First-principles data

crystal; space group; case; theory; remark; emission linewidth at 300 K for hole capture by the -1 charge state [eV]
Si2ON2; Cmc21; Zr on Si's site; DD-RSH-CAM; a charge may not be stable; 0.76